Calculated properties

TiSnPtSe6 (P3m1, no. 156), uniaxially strained by +2% along [1-100] by HSE06+D3(BJ) (remark: doubtful) => theoretical band gap 0.3 eV
Lu2CCl2 (R-3m), at 2 GPa by rev-vdW-DF2 => theoretical band gap 0.8 eV